Calculated properties

At the r²SCAN level, Sc2GeO5 (C2/c) shows an avg. distance from Sc to its 6 NNs of 2.117 angstrom.
At the r²SCAN level, Sc4Ga2Ge3O15 (Cc) shows an avg. distance from Sc to its 6 NNs of 2.108 angstrom and an avg. distance from Ga to its 6 NNs of 2.014 angstrom.
At the r²SCAN level, ScGaSi$_{2}$O$_{7}$ (C2) shows an avg. distance from Sc to its 6 NNs of 2.143 angstrom and an avg. distance from Ga to its 6 NNs of 2.004 angstrom.
At the HSE06 level, Li$_{4}$ScIn$_{3}$Te$_{8}$ (C2/m) shows an avg. distance from Sc to its 6 NNs of 2.939 angstrom and an avg. distance from In to its 6 NNs of 2.981 angstrom.
According to HSE06, Na$_{4}$Y$_{2}$ScInSe$_{8}$ (C2/m) has an avg. distance from Sc to its 6 NNs of 2.756 angstrom and an avg. distance from In to its 6 NNs of 2.790 angstrom.
According to r²SCAN, Sc5Ti3As8 (Cm) has an avg. distance from Sc to its 6 NNs of 2.707 angstrom and an avg. distance from Ti to its 6 NNs of 2.662 angstrom.
According to r²SCAN, Y$_{2}$ScWHf$_{3}$N$_{8}$ (C2/m) has an avg. distance from Sc to its 6 NNs of 2.332 angstrom and an avg. distance from Y to its 6 NNs of 2.369 angstrom.
At the r²SCAN level, Sc6AsS5 (C2/m) shows an avg. distance from Sc to its 6 NNs of 2.628 angstrom.
At the HSE06 level, ScInGa$_{2}$O$_{6}$ (Imm2) shows an avg. distance from Sc to its 6 NNs of 2.141 angstrom.
According to r²SCAN, Y3Sc3AsS5 (Cm) has an avg. distance from Sc to its 6 NNs of 2.679 angstrom and an avg. distance from Y to its 6 NNs of 2.752 angstrom.
At the r²SCAN level, Sc$_{4}$GeBiTe$_{2}$ (P2/m) shows an avg. distance from Sc to its 6 NNs of 2.925 angstrom.
According to r²SCAN, Sc$_{3}$SbTe$_{2}$ (C2/c) has an avg. distance from Sc to its 6 NNs of 2.950 angstrom.
At the PBEsol level, La2YScO6 (P21/c) shows an avg. distance from Sc to its 6 NNs of 2.116 angstrom and an avg. distance from Y to its 6 NNs of 2.235 angstrom.
At the HSE06 level, YSc$_{3}$Al$_{2}$N$_{6}$ (Cm) shows an avg. distance from Sc to its 6 NNs of 2.231 angstrom and an avg. distance from Y to its 6 NNs of 2.309 angstrom.
According to r2SCAN+D3(BJ), LuScCl$_{4}$Br$_{2}$ (C2) has an avg. distance from Sc to its 6 NNs of 2.549 angstrom and an avg. distance from Lu to its 6 NNs of 2.635 angstrom.
According to HSE06, Mg$_{3}$ScAlSiO$_{8}$ (Cm) has an avg. distance from Sc to its 6 NNs of 2.130 angstrom and an avg. distance from Al to its 6 NNs of 2.024 angstrom.